According to r2SCAN, a Ga atom (neighbours O at 1.87, 1.91, 1.91 and 1.95 Å; H at 1.74 Å; nearest metal Ga at 2.76 Å; 1.74 Å from the defect) at an O vacancy with two H 4.2 and 7.2 Å away (charge +2; as one H on metal and a hydroxyl; the missing O was bonded to 3 Ga; the metals nearest to the vacant site are Ga at 1.9 Å, Ga at 2.2 Å, Ga at 2.3 Å, Ga at 3.0 Å and Ga at 3.0 Å) in indium gallium oxide (amorphous, 1 In per 5 Ga) (remark: such values missed their lab check; a learned potential made the glass) has a quadrupole coupling C_Q of ⁷¹Ga of 18.5 MHz and a field-gradient asymmetry η of 0.34.
According to harmonic transition-state theory on optB88-vdW//rev-vdW-DF2, scission of surface-bound Hf(NH₂)F into surface-bound HfF and NH₂ on the Hf/N termination of HfN(100) (remark: the same calculation in rev-vdW-DF2 missed its lab check on barriers) has a log10 of the forward rate constant in s⁻¹ (200 °C) of -3.1, a log10 of the forward rate constant in s⁻¹ (300 °C) of -0.4, a log10 of the forward rate constant in s⁻¹ (400 °C) of 1.6 and a log10 of the backward rate constant in s⁻¹ (300 °C, per site at unit coverages) of 11.3.
According to harmonic transition-state theory on RPBE//rev-vdW-DF2, the surface reaction AlH(CH₃)₂(a) → AlH(CH₃)(a) + CH₃(a) on Al-terminated RuAl(100) with F preadsorbed at 13.0 atoms nm⁻² (periodic surface cell of 1.07 square nanometres) (remark: a bond is so stretched that an adsorbate may be little more than its pieces; the layer rearranges into a higher form than its reference, and a lower one may exist; the surface itself rearranges; the barrier may be too high, as the path starts above the reactants' lowest state; the saddle has no imaginary mode on a rigid slab; the saddle is mainly another motion than the bond's breaking) has a log10 of the backward rate constant in s⁻¹ (300 °C, per site at unit coverages) of -14.5.
According to B2GP-PLYP-D3(BJ)//ωB97X-D3(BJ), the gas-phase dissociative electron attachment e⁻ + V(NtBu)F3 → V(NtBu)F2 + F⁻ (remark: not checked against measurements; the double hybrid and the other functionals disagree; spin-contaminated) has a thermochemical threshold energy at 0 K of 2.84 eV.
According to optB88-vdW//rev-vdW-DF2, N₂H₄* dissociation to 2 NH₂* on the Mo(110) surface covered with 2.9 (CH₃)₃CN per nm² (periodic surface cell of 1.75 square nanometres) (remark: the same calculation in rev-vdW-DF2 missed its lab check on clean surfaces' barriers; the clean surface's cell may differ in width) has an energy of the transition state less that on the clean surface, both relative to the gas of 0.61 eV.
According to PBEsol ΔSCF on r2SCAN+rVV10 geometries, a Hf atom (bonded to 4 Cl, and to O and N of the surface) of intact adsorbed HfCl4 on aminated monoclinic HfO2(001), with 3.8 bridging NH2 and 3.8 bridging OH per nm² (coverage 0.95 per nm²) (remark: its lab check passed, but had no case like this; the surface is metastable, as it has a lower form; less sure for a transition metal in a compound) has a core-level Hf 4f7/2 binding-energy shift (relative to the substrate's own line) of 0.76 eV.
According to LAK on r2SCAN geometries, BAs:Be (F-43m, [Be] = 2.3×10²¹ cm⁻³, 6.25% of the B sublattice) (periodic dopants in the neutral charge state, lattice vectors of the r2SCAN-relaxed undoped host, spin-orbit effects omitted) (remark: the same calculation in HSE06 missed its lab check) has an optical effective mass (undoped host with as many holes in rigid bands) of 0.388 m_e and a unscreened plasma energy (undoped host with as many holes in rigid bands) of 2.85 eV.
According to r2SCAN+rVV10, a top Ga atom (originally bonded to 5 F) carrying 2 HCOO (the surface has 2 F fewer) on non-crystalline GaF₃ (in-plane supercell area: 1.39 nm2) (remark: one site of one small amorphous model) has a Bader charge of the Ga atom of 2.11 e, a total Bader charge of the ligands of -1.26 e, an outward displacement of the Ga atom of 0.45 Å, a length of the Ga atom's shortest bond to the surface of 1.92 Å and a number of the Ga atom's remaining bonds to the surface of 3.
At the r2SCAN level, an O atom (bonded to 1 In and 2 Ga; 2.75 Å from the defect) at an O vacancy with one H 2.5 Å away (charge -1; as H on metal; the missing O was bonded to 3 In; the metals nearest to the vacant site are In at 1.6 Å, In at 1.9 Å, In at 2.2 Å, Ga at 3.2 Å and In at 3.5 Å) in indium gallium oxide (amorphous, 1 In per 1 Ga) (remark: not checked against measurements; a learned potential made the glass; metals trap two of the electrons, and in HSE06 such forms are almost never as stable as charge +1; without the cell's charged background, about 0.2 eV higher per unit of positive charge; with the core hole its sign may differ) shows an initial-state O 1s binding-energy shift (relative to its element's mean in the defect-free film) of 0.30 eV and an initial-state O 1s binding-energy shift (relative to the same atom without the defect) of -0.04 eV.
According to ωB97M-V/SMD//B3LYP-D4, Ge–Ge bond rupture on H₂O attack in aqueous medium (germanium represented by the cluster Ge(GeH₃)(OH)₂–GeH₃) (in neat water with 2 additional explicit waters, direct route without adduct formation) (remark: this method missed its lab check) has a Gibbs energy of the reactant complex relative to the separated reactants (25 °C) of 13.9 kJ/mol, a Gibbs energy of the first transition state relative to the separated reactants (Ge-O forms, Ge-Ge breaks and H transfer, 25 °C) of 147.6 kJ/mol, a Gibbs energy of the intermediate relative to the separated reactants (with the bond broken and a new group on the center, 25 °C) of 133.9 kJ/mol and a Gibbs energy of the product complex relative to the separated reactants (25 °C) of 5.1 kJ/mol.
According to RPBE//rev-vdW-DF2, the reaction Ru(cymene)(tmm)(g) + 14 HCHO(g) → Ru(s) + 7 C2H2(g) + 14 CO(g) + 17 H2(g) (cymene: p-cymene, tmm: trimethylenemethane) (remark: this method missed its lab check, putting depositions too far uphill) has an electronic reaction energy of 20.26 eV, a reaction free energy with each gas at 1 bar (200 °C) of 1.56 eV, a reaction free energy with each gas at 1 bar (300 °C) of -1.57 eV and a reaction free energy with each gas at 1 bar (400 °C) of -4.75 eV.
According to PBEsol + spin-orbit coupling + Landauer transport, O interstitial at the asymmetric Σ75 (3 4̄ 0)/(2 1̄1 10) grain boundary in fcc Ir (misorientation 52.2°) (MLIP stability rank 16/132 (rank 1 most stable), solute coverage 0.9 atoms/nm²) (remark: the same calculation in r2SCAN missed its lab check on pure metals' clean boundaries) has a specific resistance added to the clean boundary's of 0.021 fΩ m², a specific resistance of 0.633 fΩ m², a mean electron reflection probability (incident from the (3 -4 0) grain) of 55.3 %, a mean electron reflection probability (incident from the (2 -11 10) grain) of 54.8 % and a Landauer conductance per area of 0.8699 ×10¹⁵ S/m².
At the optB86b-vdW on r2SCAN geometries level, Li on the Mo site (Li_Mo) in trimolybdenum silicide in Pm3̄n, cubic (remark: not checked against measurements) shows a solution energy (against bulk Li and bulk Mo) of 1.14 eV.
At the HSE06 level, the vacancy-Si pair (V_P–Si_Ga) in zinc-blende gallium monophosphide in F4̄3m, cubic (charge -1, spin 1/2, about C1 symmetry, nucleus: Ga with 3 P at 2.40 to 2.55 Å and 1 Ga at 2.69 Å, 3.45 Å from the atom with the most spin) (remark: a lower, rearranged state exists; the isotropic part lacks core polarization) shows an isotropic ⁶⁹Ga hyperfine coupling a of 222 MHz and an axial ⁶⁹Ga hyperfine coupling b (A∥ = a + 2b) of 6.95 MHz.
At the r2SCAN+rVV10 level, a rearranged form of bare C54-TiSi2(001), after adsorbing 7.7 O per nm² (1.57 nm² cell) (remark: a rebuilt layer, which a real surface needn't reach; from a provisional projection) shows a mean ICOHP of the intact back bonds to Ti before the modification (lifted surface Si bonded to 4 O of the added atoms) of -2.45 eV and a mean ICOHP of the intact back bonds to Ti after the modification (lifted surface Si bonded to 4 O of the added atoms) of -0.45 eV.
According to r2SCAN+rVV10//rev-vdW-DF2, the sublimation 1/2 Al2(NMe2)4(Me)2(s) → AlC5H15N2(g) (molecular crystal, space group P21/c, 4 formula units per primitive cell, hypothetical packing copied from the Ga analogue, an ordered model of a disordered crystal) (remark: the same calculation in rev-vdW-DF2 missed its lab check on differences between like compounds) has a sublimation enthalpy at 298 K of 162.5 kJ/mol.
According to HSE06, the H-La pair (Hᵢ–La_Zr) in zircon (ZrSiO₄) (charge -1, spin 1/2, about C1 symmetry, nucleus: O with 1 Si at 1.60 Å and 2 Zr at 2.15 to 2.20 Å, 2.15 Å from the atom with the most spin) (remark: this charge is never the stable one) has a principal ¹⁷O hyperfine value (smallest in size) of 0.80 MHz, a principal ¹⁷O hyperfine value (middle in size) of 7.21 MHz, a principal ¹⁷O hyperfine value (largest in size) of 7.61 MHz and a core-polarization part of the isotropic ¹⁷O hyperfine coupling of 0.89 MHz.
According to LDA, a bilayer of α-In2Se3-type In2Te3 (fourfold side up) on α-In2Se3-type In2Te3 (fourfold side down) sliding from AbBcA BcAaB to AbBcA CaBbC stacking (sites lettered from the bottom, anions in capitals) (remark: not checked against measurements; a layer's own planes slip at some shifts, so it may keep its form only by symmetry) has a lattice constant (fixed at the lone layer's) of 4.264 Å.
At the r2SCAN + T-matrix level, Mn on Si's site in diamond cubic Si in Fd-3m (charge +1, 2 unpaired electrons) (remark: not checked against measurements; leaves out scattering by the defect's spin or reorientation) shows a lowest resonant phonon-scattering frequency (sharp or broad, from the scattering phase shifts) of 2.8 THz.
According to LAK on r2SCAN geometries, an O atom (bonded to 4 Zn; 3.06 Å from the defect) at interstitial H (charge +1; as a hydroxyl; nearest metals Ga at 2.4 Å, Zn at 2.5 Å, Zn at 2.5 Å, Zn at 2.7 Å and Zn at 2.7 Å) in gallium zinc oxide (amorphous, 1 Ga per 2 Zn) (remark: such values missed their lab check; a learned potential made the glass; includes a lasting rearrangement of the glass) has a quadrupole coupling C_Q of ¹⁷O of -1.52 MHz.
According to HSE06, the Si-P pair (Si_Hf–P_Si) in hafnon (hafnium(IV) silicate) (lowest formation energy configuration for each q) (remark: not checked against measurements) has a relaxation volume (charge 0) of -1.2 Å³.
According to r2SCAN, boundary diffusion of the substitutional-W/Al-site-vacancy pair along the Σ3 (112) symmetric tilt boundary with [11̄0] tilt axis in CsCl-type IrAl (remark: not checked against measurements; may depend on the cell's width; a path might leave an antisite behind; not relaxed in its magnetic state) has a migration barrier (along [11-1]) of 4.14 eV.
According to DD-r2SCAN, the vacancy-Mg pair (V_Al–Mg_Al) in wurtzite aluminium nitride (μ_tot(q = -2) = 2 μB, μ_tot(q = -3) = 1 μB) (remark: the pair isn't bound at some charges; such values missed their lab check) has a relaxation energy (charge -2, from the geometry of charge -3) of 0.80 eV, a Huang Rhys factor (charge -2, from the geometry of charge -3) of 12, an effective phonon energy (charge -2, along the -2/-3 configuration coordinate) of 58 meV, a relaxation energy (charge -3, from the geometry of charge -2) of 0.86 eV, a Huang Rhys factor (charge -3, from the geometry of charge -2) of 12 and an effective phonon energy (charge -3, along the -2/-3 configuration coordinate) of 62 meV.
According to LAK ΔSCF on r2SCAN geometries, an O atom (of a hydroxyl; neighbours Zn at 1.97 Å (which has 5 O), Zn at 2.07 Å (5 O), Zn at 2.09 Å (5 O); H at 0.970 Å; 0.97 Å from the defect) at interstitial H (charge +1; as a hydroxyl; nearest metals Zn at 2.4 Å, Zn at 2.4 Å, Zn at 2.5 Å, Zn at 2.7 Å and In at 2.7 Å) in amorphous mixed oxide of indium, gallium and zinc in the atomic proportions 1:1:4 (remark: a learned potential made the glass; without the cell's charged background, about 0.2 eV higher per unit of positive charge) has a core-level O 1s binding-energy shift (relative to its element's mean in the defect-free film) of 1.17 eV.
According to HSE06 on r2SCAN geometries, an O atom (neighbours In at 2.01 Å (which has 5 O), In at 2.08 Å (5 O), In at 2.13 Å (6 O); 3.47 Å from the defect) at an O vacancy holding one H (charge +1; as H on metal; the missing O was bonded to 2 In and 1 Zn; nearest metals Zn at 1.8 Å, In at 2.1 Å, In at 2.6 Å, In at 3.7 Å and Zn at 3.8 Å) in indium zinc oxide (amorphous, 2 In per 1 Zn) (remark: such values missed their lab check; a learned potential made the glass; includes a lasting rearrangement of the glass) has a quadrupole coupling C_Q of ¹⁷O of 5.10 MHz and a field-gradient asymmetry η of 0.86.
According to r2SCAN+rVV10, the reaction WF6 → WF5* + F* (dissociative adsorption) on (0001)-oriented SiO₂ in the α-quartz phase with an uncovered, siloxane-bridged surface (computational cell spanning 1.44 nm^2) has a zero-point correction to the activation barrier (from the adsorbed state) of -0.01 eV, a zero-point correction to the transition-state energy (relative to the separated reactants) of 0.00 eV and a zero-point correction to the adsorption energy before reaction of 0.01 eV.
According to HISS, an N DB with two Ga back bonds and one Al back bond near the Si₃N₄/Al₀.₂₅Ga₀.₇₅N interfaces on the polar faces (0.8 Å into the Al0.25Ga0.75N from interface 2, the N face, (000-1), of Al0.25Ga0.75N against Si3N4, total charge 0, reaction: N-H + H′2 → N-H′ + HH′) (remark: one path at one site in one model; more than one step, with one saddle converged; not checked against measurements) has an energy of the transition state relative to the neutral passivated site alone and H2 in the gas of 2.34 eV.
At the RPBE on rescaled r2SCAN geometries level, a free-standing 0.33 nm thick (101) film of Pt2Si in I4/mmm (3 atomic layers, both faces Pt-terminated and cut 0.82 Å above the next Si layer) (remark: this method missed its lab check on elements' work functions) shows a work function of 5.10 eV.
According to B3LYP-D4/C-PCM with 12 explicit outer waters, [Ce(C₆H₅O₇)(H₂O)₅]⁺(aq) (dodecahedral, singlet, ligand bound by 1 alcohol O and 2 carboxyl O, protonated at carboxyl O; ligand, in any protonation state: citrate) has a mean bond length from Ce to the ligand's alcohol O of 2.116 Å, a mean bond length from Ce to the ligand's carboxyl O of 2.376 Å, a mean bond length from Ce to water of 2.484 Å, a number of hydrogen bonds donated to the outer waters of 9 and a number of hydrogen bonds accepted from the outer waters of 5.
At the transition-state theory on r2SCAN+rVV10 level, the reaction Ge-H* + ZrCl4 → Ge-ZrCl3* + HCl (ligand exchange on a hydrogen-ended surface) on dimerized Ge(100)-(2×1), θ(H) = 1 ML, one H on every dimer atom (1.28 nm² simulation cell) (remark: not checked against measurements; the products lie above the transition state) shows a log10 of the rate of crossing the barrier in s⁻¹ (from the gas at 1 Torr, per free site, 100 °C) of -10.0, a log10 of the rate of crossing the barrier in s⁻¹ (from the gas at 1 Torr, per free site, 200 °C) of -7.5, a log10 of the rate of crossing the barrier in s⁻¹ (from the gas at 1 Torr, per free site, 300 °C) of -5.8, a log10 of the rate of crossing the barrier in s⁻¹ (from the gas at 1 Torr, per free site, 400 °C) of -4.7, a log10 of the rate constant of crossing the barrier in s⁻¹ (from the adsorbed state, 100 °C) of -5.5 and a log10 of the rate constant of crossing the barrier in s⁻¹ (from the adsorbed state, 200 °C) of -1.5.
At the r2SCAN level, rhodium monosilicide in P2₁3, cubic (B20 structure, [110] uniaxial tensile loading, lateral stresses relaxed to zero) shows a volume change (at 11.1% tensile strain) of 4.3 %, a volume change (at 11.5% tensile strain) of 4.9 %, a volume change (at 12.5% tensile strain) of 4.7 %, a volume change (at 12.8% tensile strain) of 4.6 %, a volume change (at 13.1% tensile strain) of 4.7 % and a volume change (at 13.8% tensile strain) of 4.6 %.
At the harmonic transition-state theory on r2SCAN+rVV10//rev-vdW-DF2 level, the reaction O2* → 2 O* on Rh(111) precovered with 2.5 Me-amd per nm² (1.57 nm² cell, Me-amd: N,N'-dimethylacetamidinate) (remark: the same calculation in rev-vdW-DF2 missed its lab check on clean surfaces' barriers; any barrier to entering the layer is left out; the slab's lower magnetic state isn't used) shows a log10 of the reaction probability per collision from the gas (300 °C, if the layer doesn't block it) of 0.0.